Simulation summary

r2SCAN+D3(BJ) run on Ga2AlBNP3 (Pm) finished: cell volume per atom = 16 Å³ per atom
MACE-MPA-0 (machine-learned potential) run on MoZrLi2O6 (R3) finished: cell volume per atom = 11 Å³ per atom